Computed values

Task: estimate the r2SCAN result for a (101)-oriented film of AlCu4Sc5 (about 13 Å thick ({510} on the underlying cubic axes), with Au for the outermost Cu) (remark: doubtful).
Answer: work function Φ 3.72 eV

Q: What does PBEsol give for Sc substituting for Y (8-fold site) in Y5Ge3 [P63/mcm] (1 in 20)?
A: The N(E) within ~0.4 eV of EF is 0.659 states/eV per atom.